First-principles data

Compound & System & Functional & Remark & Result \\
\hline
amorphous oxide of In and Ga in the atomic ratio 3:1 & O atom (bonded to 4 In; 2.83 Å from the defect) at an O vacancy (charge +2; the missing O was bonded to 3 In and 1 Ga; nearest metals In at 2.2 Å, Ga at 2.2 Å, In at 2.3 Å, In at 2.5 Å and In at 3.3 Å) & r2SCAN & not checked against measurements; a learned potential made the glass; the structure isn't a minimum in HSE06; without the cell's charged background, about 0.2 eV higher per unit of positive charge; with the core hole its sign may differ & O 1s BE shift (initial state only) vs. mean O BE of the defect-free film 0.15 eV; initial-state contribution to the O 1s binding energy shift, referenced to the same atom with no defect present 0.45 eV \\
Ge(OH)F$_2$-OSiH$_3$ + HF + H$_3$O⁺ reaction (aqueous, Ge-O cleavage, SiGe oxide cluster model) & microsolvated by 3 additional H2O, c(preassociated etchant) = 1 mol/L, associative path & PBE0-D3(BJ)/SMD//B3LYP-D4 & this method missed its lab check; the change with temperature is unreliable & per-bond log10 TST rate (rate in s⁻¹) for 1 M preassociated etchant at T = 80 °C 5.7 \\